Simulation summary

HSE06 on r2SCAN geometries run on InGaZnO₄ (amorphous, quench rate = 270 K/ps), O atom (bonded to 1 In, 2 Ga and 1 Zn; 2.69 Å from the defect) at interstitial H (charge -1; as a hydroxyl; nearest metals Ga at 2.5 Å, Ga at 2.6 Å, Zn at 2.6 Å, In at 2.7 Å and Ga at 2.8 Å) (remark: such values missed their lab check; a learned potential made the glass; it may ionize in a larger cell; metals trap two of the electrons, and in HSE06 such forms are almost never as stable as charge +1; includes a lasting rearrangement of the glass) finished: ¹⁷O quadrupole coupling constant (C_Q) = -2.40 MHz